Computed values

When Hf3VFe8 in R3m is calculated with r2SCAN, the hafnium 5d density of states at the Fermi energy per eV per hafnium atom is 0.53, the vanadium 3d density of states at the Fermi energy per eV per vanadium atom is 1.20 and the iron 3d density of states at the Fermi energy per eV per iron atom is 0.52.

We ran r2SCAN on Ca3Ni4Sn2 intermetallic in #12 and found that its calcium 3d density of states at the Fermi energy per eV per calcium atom is 0.24, its nickel 3d density of states at the Fermi energy per eV per nickel atom is 0.66, its tin 5s density of states at the Fermi energy per eV per tin atom is 0.031 and its tin 5p density of states at the Fermi energy per eV per tin atom is 0.55.

When Sr2InSbP in P21/m is calculated with r²SCAN+rVV10, the strontium 4d density of states at the Fermi energy per eV per strontium atom is 0.28, the indium 5s density of states at the Fermi energy per eV per indium atom is 0.15, the indium 5p density of states at the Fermi energy per eV per indium atom is 0.52, the antimony 5s density of states at the Fermi energy per eV per antimony atom is 0.016, the antimony 5p density of states at the Fermi energy per eV per antimony atom is 0.44 and the phosphorus 3p density of states at the Fermi energy per eV per phosphorus atom is 0.25.

We ran r2SCAN on the iridium zinc boride Ir2ZnB in #63 and found that its iridium 5d density of states at the Fermi energy per eV per iridium atom is 0.47, its zinc 3d density of states at the Fermi energy per eV per zinc atom is 0.017 and its boron 2p density of states at the Fermi energy per eV per boron atom is 0.099.

We ran r2SCAN on Nb6RuPt intermetallic in #200 and found that its niobium 4d density of states at the Fermi energy per eV per niobium atom is 0.59, its ruthenium 4d density of states at the Fermi energy per eV per ruthenium atom is 0.25 and its platinum 5d density of states at the Fermi energy per eV per platinum atom is 0.40.

We ran r2SCAN on Ti2CuZn3 intermetallic in #25 and found that its titanium 3d density of states at the Fermi energy per eV per titanium atom is 0.88, its copper 3d density of states at the Fermi energy per eV per copper atom is 0.11 and its zinc 3d density of states at the Fermi energy per eV per zinc atom is 0.013.

When Y8SiSe3S3 in #166 is calculated with r2SCAN, the yttrium 4d density of states at the Fermi energy per eV per yttrium atom is 0.59, the silicon 3p density of states at the Fermi energy per eV per silicon atom is 0.051, the selenium 4p density of states at the Fermi energy per eV per selenium atom is 0.063 and the sulfur 3p density of states at the Fermi energy per eV per sulfur atom is 0.049.

We ran r2SCAN on Pt5In intermetallic in #65 and found that its platinum 5d density of states at the Fermi energy per eV per platinum atom is 1.06, its indium 5s density of states at the Fermi energy per eV per indium atom is 0.092 and its indium 5p density of states at the Fermi energy per eV per indium atom is 0.12.

When the zirconium cobalt germanide ZrCoGe in #129 is calculated with r2SCAN, the zirconium 4d density of states at the Fermi energy per eV per zirconium atom is 0.45, the cobalt 3d density of states at the Fermi energy per eV per cobalt atom is 0.53, the germanium 4s density of states at the Fermi energy per eV per germanium atom is 0.011 and the germanium 4p density of states at the Fermi energy per eV per germanium atom is 0.21.

When the iridium platinum silicide IrPtSi4 in #141 is calculated with r2SCAN, the iridium 5d density of states at the Fermi energy per eV per iridium atom is 0.15, the platinum 5d density of states at the Fermi energy per eV per platinum atom is 0.077 and the silicon 3p density of states at the Fermi energy per eV per silicon atom is 0.16.

We ran r²SCAN+rVV10 on the thallium neptunium sulfide Tl3NpS3 in #11 and found that its thallium 6s density of states at the Fermi energy per eV per thallium atom is 0.013, its thallium 6p density of states at the Fermi energy per eV per thallium atom is 0.17, its neptunium 6d density of states at the Fermi energy per eV per neptunium atom is 0.039, its neptunium 5f density of states at the Fermi energy per eV per neptunium atom is 0.29 and its sulfur 3p density of states at the Fermi energy per eV per sulfur atom is 0.027.

We ran r2SCAN on TaV5 intermetallic in #194 and found that its tantalum 5d density of states at the Fermi energy per eV per tantalum atom is 0.61 and its vanadium 3d density of states at the Fermi energy per eV per vanadium atom is 0.97.

We ran r2SCAN on the niobium chromium boride NbCrB in #62 and found that its niobium 4d density of states at the Fermi energy per eV per niobium atom is 0.45, its chromium 3d density of states at the Fermi energy per eV per chromium atom is 0.65 and its boron 2p density of states at the Fermi energy per eV per boron atom is 0.058.

We ran r²SCAN+U on NiCr7O12 in R3c and found that its nickel 3d density of states at the Fermi energy per eV per nickel atom is 0.26, its chromium 3d density of states at the Fermi energy per eV per chromium atom is 0.37 and its oxygen 2p density of states at the Fermi energy per eV per oxygen atom is 0.18.

We ran r²SCAN+rVV10 on the rubidium uranium titanium selenide Rb2U2TiSe6 in #12 and found that its uranium 6d density of states at the Fermi energy per eV per uranium atom is 0.11, its uranium 5f density of states at the Fermi energy per eV per uranium atom is 0.65, its titanium 3d density of states at the Fermi energy per eV per titanium atom is 0.75 and its selenium 4p density of states at the Fermi energy per eV per selenium atom is 0.049.

We ran r2SCAN on ZrPd2Zn2 intermetallic in #12 and found that its zirconium 4d density of states at the Fermi energy per eV per zirconium atom is 0.90, its palladium 4d density of states at the Fermi energy per eV per palladium atom is 0.19 and its zinc 3d density of states at the Fermi energy per eV per zinc atom is 0.009.

We ran r2SCAN on the zirconium aluminum silicide Zr2Al3Si2 in #12 and found that its zirconium 4d density of states at the Fermi energy per eV per zirconium atom is 0.74, its aluminum 3p density of states at the Fermi energy per eV per aluminum atom is 0.16 and its silicon 3p density of states at the Fermi energy per eV per silicon atom is 0.12.

We ran r2SCAN on Tb3Ga5 intermetallic in #62 and found that its terbium 5d density of states at the Fermi energy per eV per terbium atom is 0.64, its gallium 4s density of states at the Fermi energy per eV per gallium atom is 0.022 and its gallium 4p density of states at the Fermi energy per eV per gallium atom is 0.30.

We ran r2SCAN on Ca2Ni4Sb3As in P-4m2 and found that its calcium 3d density of states at the Fermi energy per eV per calcium atom is 0.28, its nickel 3d density of states at the Fermi energy per eV per nickel atom is 0.62, its antimony 5s density of states at the Fermi energy per eV per antimony atom is 0.040, its antimony 5p density of states at the Fermi energy per eV per antimony atom is 0.41, its arsenic 4s density of states at the Fermi energy per eV per arsenic atom is 0.077 and its arsenic 4p density of states at the Fermi energy per eV per arsenic atom is 0.31.

We ran r2SCAN on SrSc2Ir9 in R-3m and found that its strontium 4d density of states at the Fermi energy per eV per strontium atom is 0.35, its scandium 3d density of states at the Fermi energy per eV per scandium atom is 0.36 and its iridium 5d density of states at the Fermi energy per eV per iridium atom is 1.18.

We ran r2SCAN on Hf3Zr3GaBi2 intermetallic in #189 and found that its hafnium 5d density of states at the Fermi energy per eV per hafnium atom is 0.43, its zirconium 4d density of states at the Fermi energy per eV per zirconium atom is 0.37, its gallium 4s density of states at the Fermi energy per eV per gallium atom is 0.003, its gallium 4p density of states at the Fermi energy per eV per gallium atom is 0.050, its bismuth 6s density of states at the Fermi energy per eV per bismuth atom is 0.002 and its bismuth 6p density of states at the Fermi energy per eV per bismuth atom is 0.060.

We ran r2SCAN on the terbium cadmium germanide Tb2CdGe2 in #127 and found that its terbium 5d density of states at the Fermi energy per eV per terbium atom is 0.51, its cadmium 4d density of states at the Fermi energy per eV per cadmium atom is 0.012, its germanium 4s density of states at the Fermi energy per eV per germanium atom is 0.003 and its germanium 4p density of states at the Fermi energy per eV per germanium atom is 0.15.

When Sc3HfZr2N6 in C2/m is calculated with r2SCAN, the scandium 3d density of states at the Fermi energy per eV per scandium atom is 0.29, the hafnium 5d density of states at the Fermi energy per eV per hafnium atom is 0.32, the zirconium 4d density of states at the Fermi energy per eV per zirconium atom is 0.52 and the nitrogen 2p density of states at the Fermi energy per eV per nitrogen atom is 0.084.

When Pt5Cu4Ga in P4/mmm is calculated with r2SCAN, the platinum 5d density of states at the Fermi energy per eV per platinum atom is 0.49, the copper 3d density of states at the Fermi energy per eV per copper atom is 0.29, the gallium 4s density of states at the Fermi energy per eV per gallium atom is 0.027 and the gallium 4p density of states at the Fermi energy per eV per gallium atom is 0.18.

We ran r2SCAN on ThCu6 intermetallic in #62 and found that its thorium 6d density of states at the Fermi energy per eV per thorium atom is 0.86, its thorium 5f density of states at the Fermi energy per eV per thorium atom is 0.34 and its copper 3d density of states at the Fermi energy per eV per copper atom is 0.093.

We ran r2SCAN on Ti11Co4Pd9 in Cmmm and found that its titanium 3d density of states at the Fermi energy per eV per titanium atom is 0.99, its cobalt 3d density of states at the Fermi energy per eV per cobalt atom is 0.38 and its palladium 4d density of states at the Fermi energy per eV per palladium atom is 0.25.

We ran r2SCAN on Cu3NiSe4 in I-42m and found that its copper 3d density of states at the Fermi energy per eV per copper atom is 0.46, its nickel 3d density of states at the Fermi energy per eV per nickel atom is 0.97 and its selenium 4p density of states at the Fermi energy per eV per selenium atom is 0.77.

We ran r2SCAN on Y3Pt8Cu intermetallic in #160 and found that its yttrium 4d density of states at the Fermi energy per eV per yttrium atom is 0.42, its platinum 5d density of states at the Fermi energy per eV per platinum atom is 0.43 and its copper 3d density of states at the Fermi energy per eV per copper atom is 0.081.

When Ba14SrIr intermetallic in #44 is calculated with r2SCAN, the barium 5d density of states at the Fermi energy per eV per barium atom is 0.72, the strontium 4d density of states at the Fermi energy per eV per strontium atom is 0.59 and the iridium 5d density of states at the Fermi energy per eV per iridium atom is 0.19.

We ran r2SCAN on HfNiCuAl intermetallic in #164 and found that its hafnium 5d density of states at the Fermi energy per eV per hafnium atom is 0.78, its nickel 3d density of states at the Fermi energy per eV per nickel atom is 0.34, its copper 3d density of states at the Fermi energy per eV per copper atom is 0.12 and its aluminum 3p density of states at the Fermi energy per eV per aluminum atom is 0.33.

We ran r2SCAN on Sm2Co15Ga2 intermetallic in #166 and found that its samarium 5d density of states at the Fermi energy per eV per samarium atom is 0.35, its cobalt 3d density of states at the Fermi energy per eV per cobalt atom is 0.65, its gallium 4s density of states at the Fermi energy per eV per gallium atom is 0.041 and its gallium 4p density of states at the Fermi energy per eV per gallium atom is 0.27.

When Fe2Ir6Zn intermetallic in #136 is calculated with r2SCAN, the iron 3d density of states at the Fermi energy per eV per iron atom is 0.68, the iridium 5d density of states at the Fermi energy per eV per iridium atom is 0.93 and the zinc 3d density of states at the Fermi energy per eV per zinc atom is 0.028.